We ran optB88-vdW//rev-vdW-DF2 on Ni(iPr-dad) adsorbed on Ni(111) (iPr-dad: 1,4-diisopropyl-1,4-diazabutadiene) (remark: the same calculation in rev-vdW-DF2 missed its lab check) and found that its formation energy w.r.t. Ni(s) + CH4(g) + NH3(g) + H2(g) is 6.18 eV.